r²SCAN molecular dynamics predicts that one impact of a neutral 50 eV Ar atom on initially bare Si(100), with buckled dimers (p(2×2)), after adding 13.5 F per nm² (incident at 30° from the normal, on a line that passes 1.53 Å from F 1.0 Å above the top and 1.74 Å from F 0.9 Å above the top, slab at 0 K, depths below the host's highest atom, negative above it) (remark: one trajectory, not a mean) has a change in potential energy ΔU at t = 27 fs of 10.21 eV, a change in potential energy ΔU at t = 32.3 fs of 15.66 eV, a change in potential energy ΔU at t = 36.2 fs of 17.98 eV, a change in potential energy ΔU at t = 74.3 fs of 19.99 eV, a change in potential energy ΔU at t = 226.9 fs of 25.85 eV and a change in potential energy ΔU at t = 319.3 fs of 20.48 eV.